{"formula": "Sr2TlAsI2", "sg": "P-6m2, no. 187", "case": "+2.25% biaxial strain in the (0001) plane, other dimensions held", "xc": "PET-MAD-S 1.6 (machine-learned potential)", "lowest Γ-point phonon frequency excluding acoustic modes (imaginary reported as negative) [cm-1]": 30.35}
{"formula": "gallium selenide", "case": "2D sheet", "xc": "HSE06", "theoretical bandgap energy [eV]": 2.76}
{"formula": "Cd2AsCl", "sg": "P3m1, no. 156", "xc": "PW91", "E_form [eV atom⁻¹]": -0.41}
{"formula": "intermetallic Ag5AuSn2", "sg": "Amm2, no. 38", "case": "on the lattice of Cu5AuSn2", "xc": "PW91", "DOS within ~0.2 eV of EF [states/eV per atom]": 0.217}
{"formula": "silver indium antimonide AgInSb2", "sg": "C2/m, no. 12", "xc": "PET-OMAD-S (machine-learned potential)", "cell volume per atom [Å^3/atom]": 24.1}
{"formula": "intermetallic W2IrPt", "sg": "Pmm2, no. 25", "xc": "r2SCAN", "cell volume per atom [Å^3/atom]": 15.1}
{"formula": "TiCoNiAl", "sg": "P4mm", "xc": "PBE", "DOS within ~0.2 eV of EF [states/eV per atom]": 0.786, "avg. Fermi velocity vF [10⁵ m/s]": 2.692, "DOS spin polarization near EF [%]": 9.59, "maximum site-projected spin moment [μB]": 0.739, "isotropically averaged Drude plasma energy [eV]": 3.896, "Drude ħω_p (ab-plane component) [eV]": 3.995}
{"formula": "Be3CoO4", "sg": "I-42m", "xc": "r2SCAN+rVV10", "direction-averaged hole mass mh (harmonic mean) [m0]": 6.216, "Hill-averaged shear modulus GH [GPa]": 107.2, "Hill-averaged Young's modulus [GPa]": 273.8, "second-order elastic constant C11 [GPa]": 309.6, "second-order elastic constant C12 [GPa]": 156.3, "second-order elastic constant C13 [GPa]": 160.4}
{"formula": "tin zinc telluride SnZnTe2", "case": "2D sheet", "xc": "PBEsol", "mean nearest-neighbour (NN) spacing [Å]": 2.675, "vertical height h between the lowest and highest atoms [Å]": 3.162, "unit-cell parameter a [Å]": 4.317, "unit-cell parameter b [Å]": 4.604, "⟨d⟩ from the Zn site to its 3 NNs [Å]": 2.586}
{"formula": "intermetallic MnPtGa", "sg": "F-43m, no. 216", "xc": "r2SCAN", "remark": "not the ground state; without LO-TO splitting", "ω_max(Γ) [cm-1]": 197}
{"formula": "ferroelectric LiTaO3", "sg": "R3c", "case": "+2.4% biaxial strain in the (0001) plane, other dimensions held", "xc": "PBE", "remark": "doubtful", "direction-averaged hole mass mh (harmonic mean) [m0]": 2.317}
{"formula": "zirconium titanium nickel silicide ZrTi2NiSi4", "sg": "Pm, no. 6", "xc": "revPBE", "remark": "doubtful: the average over energy may be far from the value at the Fermi level itself, and can even change the other way", "DOS within ~0.2 eV of EF [states/eV per atom]": 0.571}
{"formula": "ordered TiSe1.5Te0.5", "sg": "P-3m1, no. 164", "xc": "PBE", "remark": "doubtful: it includes the strain energy of another functional's geometry", "E_form [eV atom⁻¹]": -1.01}
{"formula": "Ga3Al5N3As5", "sg": "Cm, no. 8", "case": "+0.5% biaxial strain in the (100) plane", "xc": "PBEsol", "unit-cell parameter a [Å]": 23.28, "unit-cell parameter b [Å]": 3.830, "lattice parameter c [Å]": 6.668, "mass density [g/cm^3]": 4.251, "mean nearest-neighbour (NN) spacing [Å]": 2.148, "shortest Ga–neighbor distance in the first coordination shell [Å]": 1.938}
{"formula": "niobium molybdenum nitride NbMoN2", "sg": "Imm2, no. 44", "case": "+3% biaxial strain in the (001) plane, other dimensions held", "xc": "r2SCAN", "remark": "doubtful", "ΔE vs. the undeformed cell [meV per atom]": 47.67}
{"formula": "manganese cobalt telluride MnCoTe2", "sg": "Pmma, no. 51", "case": "-2% biaxial strain in the (001) plane", "xc": "PBEsol", "cell volume per atom [Å^3/atom]": 17.3}
{"formula": "InGa5P3As3", "sg": "Pm, no. 6", "xc": "MACE-MPA-0+D3(BJ) (machine-learned potential)", "Hill-averaged shear modulus GH [GPa]": 37.26, "Hill-averaged Young's modulus [GPa]": 96.23}
{"formula": "K2TaSbO6", "sg": "P4/mmm", "case": "+2% uniaxial strain along [110]", "xc": "PBEsol", "remark": "doubtful", "direction-averaged hole mass mh (harmonic mean) [m0]": 1.196}
{"formula": "HfZrTi2O8", "sg": "Cmm2", "case": "+0.5% uniaxial strain along [100]", "xc": "HSE06", "theoretical bandgap energy [eV]": 3.89}
{"formula": "MgHg4S5", "sg": "I-4", "xc": "HSE06", "theoretical minimum direct band gap [eV]": 1.156}
{"formula": "ordered Cd0.5Zn0.5O", "sg": "Pmc21, no. 26", "case": "+3% uniaxial strain along [001]", "xc": "LDA", "cell volume per atom [Å^3/atom]": 13.6}
{"formula": "ordered K0.5Li0.5Au", "sg": "P4/mmm, no. 123", "case": "at 2 GPa", "xc": "PBEsol", "DOS within ~0.2 eV of EF [states/eV per atom]": 0.236}
{"formula": "chromium tantalate", "sg": "I41md, no. 109", "case": "+2.4% biaxial strain in the (110) plane", "xc": "HSE06", "net magnetization [μ_B/atom]": 0.50}
{"formula": "CoPd2Ni3", "sg": "C2", "case": "-1% uniaxial strain along [001]", "xc": "PBEsol", "DOS within ~0.2 eV of EF [states/eV per atom]": 1.406, "DOS spin polarization near EF [%]": -77.90, "maximum site-projected spin moment [μB]": 1.916, "ΔE vs. the undeformed cell [meV per atom]": 0.693, "uniaxial stress (tension positive) [GPa]": -1.784}